DFT results

When an O atom (neighbours Ga at 1.82 Å (which has 3 O), Zn at 1.94 Å (4 O), In at 2.07 Å (5 O); 2.84 Å from the defect) at an O vacancy (charge 0; the missing O was bonded to 2 In and 1 Ga; nearest metals In at 1.7 Å, Ga at 1.7 Å, In at 1.8 Å, Zn at 3.4 Å and In at 3.8 Å) in low-density amorphous structure of InGaZnO4 at 4.75 grams per cubic centimetre (broadened by 1 eV, energy scale aligned to the experimental peak of ZnO) is calculated with LAK with a full core hole on r2SCAN geometries (remark: not checked against measurements; a learned potential made the glass), the O K-edge absorption cross section at the 1st of 3 peaks is 0.86 Mb, the cross section at the 2nd of 3 maxima in the O K-edge NEXAFS is 0.92 Mb and the O K-edge XANES intensity at the top of peak 3 of 3 (as a cross section) is 0.53 Mb.